Simulation summary

bixbyite In2O3 (space group Ia-3), Si on In's site next to Zn on In's site, charge +1, spin 1/2, on the In site with 6 O at a mean 2.19 Å and the In site with 6 O at a mean 2.19 Å, about C1 symmetry, nucleus: In with 5 O at 2.09 to 2.19 Å, 4.31 Å from the atom with the most spin / DD-PBE0 on HSE06 geometries (remark: a lower, rearranged state exists; the isotropic part lacks core polarization) / indium-115 isotropic HFC constant: -17.3 MHz / ¹¹⁵In dipolar hyperfine coupling T (A∥ = A_iso + 2T): 0.32 MHz
InP, Mn-for-In substitution (MnIn), charge -1, spin 5/2, about Td symmetry, nucleus: In with 4 P at 2.54 to 2.57 Å, 4.14 Å from the atom with the most spin, mean of 12 alike / r²SCAN on HSE06 geometries (remark: the isotropic part lacks core polarization; in a test radical the isotropic part was over 25% off the all-electron value) / indium-115 isotropic HFC constant: 24.5 MHz / ¹¹⁵In dipolar hyperfine coupling T (A∥ = A_iso + 2T): 0.92 MHz
monoclinic HfO2 (space group P2_1/c), Sc-In pair (ScHf–InHf), charge -1, spin 1/2, about C1 symmetry, nucleus: In with 7 O at 2.10 to 2.40 Å, part of the defect, 2.4 Å from the atom with the most spin / PBEsol on HSE06 geometries (remark: a lower, rearranged state exists; the isotropic part lacks core polarization) / indium-115 isotropic HFC constant: -93.0 MHz / ¹¹⁵In dipolar hyperfine coupling T (A∥ = A_iso + 2T): 3.42 MHz